Calculated properties

At the r2SCAN level, hexagonal close-packed Al shows a crystal density of 2.80 g/cc, an E_hull (compound itself excluded from the hull) of 39 meV atom⁻¹, a cohesive energy of 3.55 eV/atom and an electronic DOS g(EF) of 0.39 per eV per atom. Measurements on Al (cubic, Fm-3m) find a density of 2.7 g/cm³ (293 K). Measurements on Al (fcc, Fm-3m) find a cohesive energy of 3.39 eV per atom.